We ran r2SCAN on GeO2 [Ima2, no. 46] and found that its average net Bader charge per Ge atom is 2.55 e and its average net Bader charge per O atom is -1.28 e.

When Ba2Ag4GaSn3 [P-4m2, no. 115] is calculated with r2SCAN, the average net Bader charge per Ba atom is 1.28 e, the average net Bader charge per Ag atom is -0.52 e, the average net Bader charge per Ga atom is -0.03 e and the average net Bader charge per Sn atom is -0.16 e.